According to rev-vdW-DF2, subsurface N_i beneath Si/Ti-terminated Ti5Si3(0001) (weakest-bound of 2 N_ads per cell (4.2 nm⁻²) taken to its lowest-energy site with depth between 2.15 and 4.3 Å, the rest remaining N_ads) has a lowest of the three vibrational frequencies of N (host atoms fixed) of 467 cm-1, a second lowest of the three N normal-mode frequencies in a rigid host of 481 cm-1 and a N vib. freq. (fixed host, max. of 3 modes) of 486 cm-1.